bond scission of adsorbed CHCHCCHCHCC that gives CHCHCCHCH* and C2* on the Al-terminated (100) surface of NiAl | rev-vdW-DF2 (remark: this method missed its lab check) | energy barrier for the surface reaction from the adsorbed initial state 1.17 eV
the reaction Ti(cyclo[CCHCHCHCH])(Cp)* → Ti(Cp)* + cyclo[CCHCHCHCH]* on Si/Ti-terminated C54-TiSi2(131) (axes a < b < c) | r2SCAN+rVV10//rev-vdW-DF2 (remark: the same calculation in rev-vdW-DF2 missed its lab check; an adsorbate's ring lies on the surface, and has nearly left its metal; the saddle has no imaginary mode on a rigid slab) | energy barrier for the surface reaction from the adsorbed initial state 0.60 eV